{"formula": "oxygen adlayer on an Al(111) slab strained by -2%", "xc": "HSE06 (VASP, free layers: 3, k points: 16, layers: 7)", "oxygen adsorption energy (θ = 1/4 ML) [eV]": -4.32, "work function at 1/4 ML relative to the clean surface [eV]": -0.05}
{"formula": "Σ13(510) boundary in tungsten with boron occupying interstice 1 and phosphorus replacing the host atom at the loose site", "xc": "r2SCAN", "mean segregation energy ΔE_seg per point defect [eV]": -2.21, "excess volume per unit area [angstrom]": 1.16, "specific resistance γ_R [fΩ m²]": 1.056}
{"formula": "Si diffusion via the O–Si⁴⁺–O path at the +3.2%-strained SiO2/Si(110) interface (model A, hop around site 8, ∠Si–O–Si = 129° and 153°)", "xc": "HSE06", "formation energy with respect to the atom in crystalline silicon [eV]": 3.45, "final-state energy relative to the initial state of the hop [eV]": -0.450, "activation energy for migration [eV]": 0.58}
{"formula": "Se for Ge in plane 5 (site 3, with 1 Ge and 3 Si as neighbours) at a contact of amorphous Ti0.33(Si,Ge)0.67 on Si0.5Ge0.5, sample 4", "xc": "r²SCAN (our DFT code, on VASP's structure, k points: 4)", "ΔE_seg (bulk reference) [eV]": -0.33, "change in electron barrier height (ΔΦ_B,n) [eV]": -0.489}
{"formula": "Sn_Si defect coordinated to 3 Ti and 3 Si at site 1 in plane 1 of Si/a-Ti0.50Si0.50 junction sample 11", "xc": "r²SCAN (VASP, unrelaxed, spin orbit: False)", "ΔE_seg (bulk reference) [eV]": -0.55, "change in electron barrier height (ΔΦ_B,n) [eV]": -0.005}
{"formula": "a Σ5 twist (100) grain boundary in Cu, second form", "xc": "LDA (SIESTA, unrelaxed, basis: double-ζ polarised, mesh ang: 28, transmission mesh ang: 130)", "specific resistance γ_R [fΩ m²]": 0.188}
{"formula": "B for Ge in plane 3 (site 3, with 2 Ge and 2 Si as neighbours) at a contact of amorphous Ti0.62(Si,Ge)0.38 on Si0.5Ge0.5, sample 1", "xc": "HSE06 (our DFT code, unrelaxed, k points: 2)", "ΔE_seg (bulk reference) [eV]": -0.27, "change in electron barrier height (ΔΦ_B,n) [eV]": 0.556}
{"formula": "oxygen on a monolayer of Co on Ni(111) at +3% strain", "xc": "the mean of r²SCAN and BEEF-vdW", "oxygen adsorption energy (θ = 1/4 ML) [eV]": -2.82, "E_ads(O) from 1/4 to 1/2 ML [eV]": -1.86, "adsorption energy E_ads of the O added between 1/2 and 1 ML [eV]": -1.32, "work function at 1/4 ML relative to the clean surface [eV]": 0.49, "frequency of the oxygen vibration normal to the surface at 1/4 ML coverage [cm^-1]": 457, "energy change on swapping the surface and subsurface layers under oxygen [eV per atom]": 0.051}
{"formula": "Σ = 13 (510) molybdenum grain boundary with O inserted into interstice 1", "xc": "r²SCAN (VASP, on a learned potential's structure, cutoff ev: 450, mesh ang: 32, semicore: True)", "mean segregation energy ΔE_seg per point defect [eV]": -2.22, "grain boundary energy [J m⁻²]": 0.56}
{"formula": "C-segregated Σ11(113) GB of Cu (2× cell, interstitial position 1)", "xc": "PET-MAD (a learned potential)", "mean segregation energy ΔE_seg per point defect [eV]": -0.68, "grain boundary energy [J m⁻²]": -0.16, "excess volume per unit area [angstrom]": 0.264}
{"formula": "atom of phosphorus inserted among 3 Hf and 5 Si neighbours in a void of the amorphous Hf0.50Si0.50 contact film on Si (sample no. 3, site no. 2)", "xc": "r2SCAN", "remark": "the film changed", "change in volume relative to the undoped structure [Å³]": 11.1, "residual energy E_res after removing the dopant [eV]": -0.53, "residual volume change after dopant removal (absolute value) [Å³]": 2.6}
{"formula": "Σ19(331) boundary in cobalt with nitrogen segregated to interstitial position 1 (2-fold cell)", "xc": "r²SCAN (our DFT code, mesh ang: 32)", "mean segregation energy ΔE_seg per point defect [eV]": -0.86}
{"formula": "Si(110)/SiO2 interface model D with one O atom hopping along Si(3+)-AlH-Ge (AlH replacing O, Ge replacing Si(3+), across #13, 137° Si-O-Si angle)", "xc": "PET-MAD (a learned potential)", "formation energy with respect to the atom in crystalline silicon [eV]": -2.28, "final-state energy relative to the initial state of the hop [eV]": 1.56}
{"formula": "Rh Σ19(331) GB with S_i at site 1", "xc": "r²SCAN (our DFT code, on a learned potential's structure, mesh ang: 20)", "mean segregation energy ΔE_seg per point defect [eV]": -1.42, "grain boundary energy [J m⁻²]": -0.16}
{"formula": "insertion of AlH into the H3CH2Si–OH bond", "xc": "CCSD(T) (PySCF, basis: cc-pV(T+d)Z)", "reaction energy E_rxn [kJ/mol]": -147.69}
{"formula": "chemisorbed O on 1 ML Pt/Ir(111) after dosing 1000 L of O2 at 250 K", "xc": "kinetic Monte Carlo on r²SCAN (VASP)", "surface coverage of O atoms [ML]": 0.00}